Calculated properties

r2SCAN + SOC gives Sc2 Se4 Sn1 (space group C2/m) a r²SCAN energy gap with spin-orbit interaction of 0.28 eV.
r2SCAN + SOC gives Bi1 F7 Ge1 (space group P2₁) a r²SCAN energy gap with spin-orbit interaction of 4.51 eV.
r2SCAN + SOC predicts that Rb2Sc2As2O (space group I4/mmm) has a r²SCAN energy gap with spin-orbit interaction of 0.22 eV.
r2SCAN + SOC predicts that Cl6 Sr1 Te1 (space group R3̄) has a r²SCAN energy gap with spin-orbit interaction of 2.95 eV.
r2SCAN + SOC predicts that Au1 O2 Zn1 (space group P1̄) has a r²SCAN energy gap with spin-orbit interaction of 0.85 eV.
r2SCAN + SOC predicts that Ga2 O8 Sr3 Zr1 (space group P3̄m1) has a r²SCAN energy gap with spin-orbit interaction of 4.20 eV.
r2SCAN + SOC gives Hg(NO3)I (space group Pnma) a r²SCAN energy gap with spin-orbit interaction of 2.71 eV.
r2SCAN + SOC predicts that Al2 Ca3 F14 Na2 (space group I2₁3) has a r²SCAN energy gap with spin-orbit interaction of 8.22 eV.
r2SCAN + SOC gives B2 Br8 Cs1 K1 (space group P3̄) a r²SCAN energy gap with spin-orbit interaction of 5.26 eV.
r2SCAN + SOC predicts that F6 Li1 Na1 Pt1 (space group P3̄1c) has a r²SCAN energy gap with spin-orbit interaction of 2.99 eV.
r2SCAN + SOC predicts that Cd2 Na2 S1 Se2 (space group C2/m) has a r²SCAN energy gap with spin-orbit interaction of 1.70 eV.
r2SCAN + SOC gives Br6 Cu1 Rb2 Rh1 (space group P3̄m1) a r²SCAN energy gap with spin-orbit interaction of 0.48 eV.
r2SCAN + SOC predicts that KTl2Sc3F12 (space group R-3m) has a r²SCAN energy gap with spin-orbit interaction of 5.59 eV.
r2SCAN + SOC predicts that C₇H₃NO₄Zn (space group Pna2₁) has a r²SCAN energy gap with spin-orbit interaction of 3.36 eV.
r2SCAN + SOC gives AuS2Cl2 (space group P-1) a r²SCAN energy gap with spin-orbit interaction of 0.97 eV.
r2SCAN + SOC gives Ca1 H1 Sb1 Zn1 (space group P3m1) a r²SCAN energy gap with spin-orbit interaction of 1.14 eV.